Calculations on interstitial C at the asymmetric 33.6° grain boundary (-2 -13 5)/(-3 -3 2) (Σ33) in bcc Mo (site ranked 16 of 76 from the most stable by a learned potential, 0.72 solute atoms per nm²) with r2SCAN + Landauer transport (remark: this method missed its lab check on pure metals' clean boundaries) yield a specific resistance added to the clean boundary's of 0.063 fΩ m², a specific resistance of 0.902 fΩ m², a mean electron reflection probability (incident from the (-2 -13 5) grain) of 52.6 %, a mean electron reflection probability (incident from the (-3 -3 2) grain) of 51.9 % and a Landauer conductance per area of 0.5796 ×10¹⁵ S/m².